DFT results

We ran r2SCAN+rVV10//rev-vdW-DF2 on SiCl$_{2}$* dissociation into SiCl* and Cl* on Si-terminated Mo$_{3}$Si(110) with 14.8 preadsorbed F atoms per nm² (slab cell with a surface area of 1.35 nm²) (remark: not checked against measurements; the surface itself rearranges; the layer rearranges into a lower form than its reference; the layer rearranges into a higher form than its reference, and a lower one may exist; the layer has a lower arrangement that the search missed; may include a further rebuilding of the surface) and found that its Δ$_{r}$E for separately adsorbed species is 0.13 eV.

We ran RPBE ΔSCF on r2SCAN+rVV10 geometries on a Si atom (in SiH3; bonded to 3 H, and to 3 Cu of the surface) of the adsorbed product of the step SiH3(NiPr2) → SiH3* + NiPr2* on pristine Cu(111) (coverage = 1.14/nm2) (remark: not checked against measurements; the product may have lower forms) and found that its ΔBE(Si 2p3/2) vs. Si bonded to 3 H and N in SiH$_{3}$(NiPr$_{2}$)(g) (adsorbate-free surface work function added) is -2.03 eV.

When an O atom (bonded to 3 In; 3.84 Å from the defect) at interstitial H (charge -1; as H on metal; nearest metals Zn at 1.7 Å, Zn at 2.0 Å, In at 2.0 Å, In at 2.8 Å and Zn at 3.3 Å) in In-Zn-O in the amorphous phase (In:Zn at. ratio 1:2) is calculated with LAK on r2SCAN geometries (remark: such values missed their lab check; a learned potential made the glass; it may ionize in a larger cell; usually not the lowest form at this charge), the ¹⁷O quadrupolar coupling constant C_Q is 4.68 MHz.

We ran r2SCAN+rVV10 on the reaction HfH3* + F* + SiH4(g) → HfH4* + SiH3F(g) at the added Hf atom (originally bonded to 6 F) on HfF$_{4}$(100) + 1 HfF$_{4}$ unit (1.52 nm² slab cell) (remark: not checked against measurements) and found that its reaction energy ΔE for taking up the ligand is 0.39 eV.

We ran ωB97M-V//r2SCAN+rVV10 on the reaction Hf(CNCH3)* + CNCH3(g) → Hf(CNCH3)2* at a top Hf atom (originally bonded to 4 O and 3 Cl) on chlorine-terminated m-HfO$_{2}$($\bar{1}$11) with a Cl surface density of 9.2 nm⁻² (1.31 nm² slab cell) (remark: not checked against measurements; a state may be metastable; includes the strain of a crowded layer; may include a rearrangement of the surface) and found that its reaction energy ΔE for taking up the ligand is -0.75 eV.

When platinum in an interstitial position in 4H-SiC [#186] (4H host, defect charge +2) is calculated with r²SCAN, the average Bader charge of 2 C atoms 3.0 Å from the defect center is -2.70 e, the average Bader charge of 2 C atoms 3.1 Å from the defect center is -2.73 e, the net Bader charge of one silicon atom located 3.2 Å from the centre of the defect is 2.73 e and the net Bader charge of one carbon atom located 3.3 Å from the centre of the defect is -2.71 e.

When aluminum-site molybdenum in sapphire (Al$_{2}$O$_{3}$) (total magnetization (μB): 0 for q = -3, 1 for q = -4, metastable minimum for q = -3) is calculated with HISS (remark: a lower electronic state was found; an unsure charge correction; such values missed their lab check), the E$_{em}$ for electron capture at q = -3 (vertical, if radiative) is 1.19 eV, the Franck-Condon photoionization energy for electron release from charge -4 is 3.42 eV, the photon energy of vertical emission on hole capture at charge -4, if radiative is 6.02 eV and the E$_{opt}$ (vertical), hole photoionization to the valence band from charge -3 is 8.26 eV.

When the reaction CH3(g) + H* → CH4(g) (abstraction by a radical) at a surface Ge atom on Ge(111) surface covered with adsorbed hydrogen (in-plane supercell area 1.25 nm²) is calculated with HSE06-D3(BJ)//r2SCAN+rVV10 (remark: not checked against measurements), the adsorption energy of the reactant before it reacts (negative values mean binding) is -0.11 eV and the reaction energy from separated reactants to separated products is -1.61 eV.

We ran optB86b-vdW on r2SCAN geometries on Rh$_\text{i}$ migration in zirconium boride (ZrB$_{2}$) [#191] (remark: not checked against measurements; may not be converged with the cell's size) and found that its formation energy of the highest transition state for Rh migration, referenced to bulk Rh is 10.29 eV.

We ran HSE on interstitial Ag in beta-Si3N4 [P63/m] (charge 0, spin 1/2, about C3h symmetry, nucleus: Si with 4 N at 1.73 to 1.74 Å, 6.05 Å from the atom with the most spin, mean of 6 alike) (remark: the isotropic part lacks core polarization) and found that its eigenvalue of A(²⁹Si) closest to zero is -2.09 MHz, its intermediate-magnitude principal value of the ²⁹Si hyperfine tensor is -2.12 MHz and its ²⁹Si principal hyperfine coupling constant of largest magnitude is -2.25 MHz.

We ran RPBE on rescaled r2SCAN geometries on a free-standing 3.05 nm thick (10-10) film of TaN [P-6m2] (24 atomic layers, unlike faces with the top one Ta-terminated) (remark: this method missed its lab check on elements' work functions) and found that its electron work function W, mean of the top and bottom sides is 5.23 eV.

We ran RPBE//rev-vdW-DF2 on the reaction SiH3Cl* → SiH3* + Cl* on Si-terminated CoSi2(111) precovered with 4.0 (Cp) per nm² (1.49 nm² cell) (remark: the layer has a lower arrangement that the search missed; a structure isn't fully relaxed; a lower path, on which other bonds change too, may exist; the barrier may be too low, as DFT didn't follow the whole path; the reactant is unbound in this method, so this means little) and found that its forward barrier E$_{a}$,fwd, referenced to the adsorbed reactant is 2.08 eV.

When a shorted capacitor of polar (Pca21) Hf0.5Zr0.5O2 (111) between Ru(0001) electrodes (6 cation planes thick, ordered alloy, hcp Ru strained to fit the film, abrupt single-domain model, polarization counted from cubic fluorite, with Al in place of the metal of the electrode's first plane at its top interface, polarized away from the top interface) is calculated with RPBE on r2SCAN+rVV10 geometries (remark: not checked against measurements), the normal component of the electric field within the film (negative if directed against the polarisation) is 5.4 MV/cm.

We ran PBE0-D3(BJ)/SMD//B3LYP-D4 on the cleavage of the Si–Si bond in the Si cluster model SiF$_{3}$-SiH$_{2}$OH by aqueous OH⁻ (associative pathway, 3 additional explicit waters, etchant concentration 1 mol/L) (remark: this method missed its lab check) and found that its free energy of the pre-reaction complex with respect to the isolated reactants at 25 °C is -26.2 kJ/mol, its Gibbs energy of activation for TS1 measured from the separated reactants (Si-O formation and H transfer, 25 °C) is -11.6 kJ/mol, its G$_{rel}$ of the 1st intermediate (adduct, T = 25 °C, referenced to separated reactants) is -73.8 kJ/mol, its Gibbs energy of the second transition state relative to the separated reactants (Si-O forms, Si-Si breaks and H transfer, 25 °C) is 29.9 kJ/mol, its second-intermediate free energy referenced to the free reactants (bond broken, entering group bonded to the centre, 25 °C) is -10.9 kJ/mol and its ΔG(TS3, 3 H transfers) vs. separated reactants at 25 °C is -0.4 kJ/mol.

When a C atom (bonded to H, O and C) of gaseous butanal (isolated molecular species) is calculated with all-electron r2SCAN ΔSCF on r2SCAN+rVV10 geometries, the C 1s core-level shift with respect to C bound to 4 H atoms in gaseous CH$_{4}$ is 2.79 eV.

We ran r2SCAN+rVV10 on the reaction Mg-O + HF → Mg-F + H-O of one molecule with one Mg-O bond in amorphous CaMgSi2O6 (at one 1.91 Å bond picked for a low product, with the attacked Mg bonded to 5 O, and the leaving O to 1 Si, 1 Mg and 1 Ca at angles of 98° and 123° to the bond) (remark: a learned potential made the glass; other bonds change too; the molecule falls apart with no barrier; the attacked bond doesn't fully break) and found that its ZPE-corrected minus uncorrected reaction energy (both measured from the free gas and the empty glass) is 0.11 eV.

When a Ga atom (bonded to 4 O; 2.33 Å from the defect) at interstitial H (charge +1; as a hydroxyl; nearest metals Ga at 2.3 Å, Ga at 2.7 Å, In at 2.7 Å, Ga at 2.8 Å and Ga at 2.9 Å) in In-Ga-O in the amorphous phase (In:Ga at. ratio 1:2) is calculated with r²SCAN (remark: not checked against measurements; a learned potential made the glass; includes a lasting rearrangement of the glass; without the cell's charged background, about 0.2 eV higher per unit of positive charge; with the core hole its sign may differ), the initial-state Ga 1s core-level binding energy shift relative to the Ga average in the defect-free film is 0.13 eV and the Ga 1s BE shift (initial state only, same atom, defective minus pristine) is 0.22 eV.

When Al(CH$_{3}$CH(CH$_{2}$)CH$_{3}$)3Br* → Al(CH$_{3}$CH(CH$_{2}$)CH$_{3}$)2Br* + CH$_{3}$CH(CH$_{2}$)CH$_{3}$* on the Al-terminated D0₂₃ ZrAl$_{3}$(110) surface is calculated with r2SCAN+rVV10//rev-vdW-DF2 (remark: this method puts whole depositions too far uphill), the Δ$_{r}$E for separately adsorbed species is -0.64 eV.

We ran r2SCAN-D4//ωB97X-D3(BJ) on the gas-phase dissociative electron attachment e⁻ + PH(NEtMe)2 → P(NEtMe)2 + H⁻ (remark: not checked against measurements) and found that its thermochemical reaction threshold ΔE(0 K) is 2.38 eV.

When the gas-phase ligand exchange Hf(N(CH3)2)3Cp + BH3 → HfH(N(CH3)2)2Cp + BH2N(CH3)2 is calculated with transition-state theory with Eckart tunneling on PW6B95-D3(BJ)//ωB97X-D3(BJ) (remark: not checked against measurements; in ωB97M-V at 300 °C it's limited by collisions, so only an upper bound; overstated, as the saddle lies below the reactants), the common logarithm of the high-pressure limiting rate coefficient in cm³ molecule⁻¹ s⁻¹ at 100 °C is -9.2, the common logarithm of the high-pressure limiting rate coefficient in cm³ molecule⁻¹ s⁻¹ at 200 °C is -9.2, the common logarithm of the high-pressure limiting rate coefficient in cm³ molecule⁻¹ s⁻¹ at 300 °C is -9.1 and the common logarithm of the high-pressure limiting rate coefficient in cm³ molecule⁻¹ s⁻¹ at 400 °C is -9.1.

We ran optB88-vdW//rev-vdW-DF2 on the WF$_{6}$ + H$_{2}$O reaction WF$_{6}$(g) + 3 H$_{2}$O(g) → W(s) + 3/2 O$_{2}$(g) + 6 HF(g) (remark: this method missed its lab check, putting depositions too far uphill) and found that its ΔE$_{el}$ for the reaction is 10.39 eV, its ΔG$_{rxn}$ (200 °C, each gas at 1 bar) is 7.87 eV, its ΔG$_{rxn}$ (300 °C, each gas at 1 bar) is 7.39 eV and its ΔG$_{rxn}$ (400 °C, each gas at 1 bar) is 6.91 eV.

When the step HCOOH* → HCOO* + H* on hfac-precovered Ir(211) (1.6 hfac/nm²) (1.82 nm² cell, hfac: hexafluoroacetylacetonate) is calculated with rev-vdW-DF2 (remark: this method missed its lab check on clean surfaces' barriers), the forward barrier E$_{a}$,fwd, referenced to the adsorbed reactant is 0.39 eV and the reverse activation barrier from the separately adsorbed products is 1.24 eV.

When the splitting of the germanium model compound Ge(GeH$_{3}$)(OH)$_{2}$-GeH$_{3}$ at the Ge-Ge bond by the HF$_{2}$⁻ anion in water (without additional explicit water molecules, etchant 1 mol L⁻¹, associative route) is calculated with r2SCAN-D4/SMD//B3LYP-D4 (remark: this method missed its lab check; with so few waters the separated reactants lie too high, so the etchant seems too reactive), the free energy of the pre-reaction complex with respect to the isolated reactants at 25 °C is -2.9 kJ/mol, the ΔG of TS1 for Ge-F bond formation at 25 °C with respect to the separate reactants is 50.1 kJ/mol, the G$_{rel}$ of the 1st intermediate (adduct, T = 25 °C, referenced to separated reactants) is 18.5 kJ/mol, the second-intermediate free energy referenced to the free reactants (bond broken, entering group bonded to the centre, 25 °C) is 86.1 kJ/mol, the ΔG(TS3, 2 H transfers) vs. separated reactants at 25 °C is 84.6 kJ/mol and the free energy of the product complex with respect to the isolated reactants at 25 °C is -22.7 kJ/mol.

We ran ωB97X-D3(BJ) on the post-reaction complex of the gas-phase protolysis RuClF4 + HCl → RuCl2F3 + HF (quartet) and found that its H–F distance (bond formed in the reaction) is 0.94 Å and its hydrogen-fluorine bond order from Mayer analysis for the bond that the reaction forms is 0.90.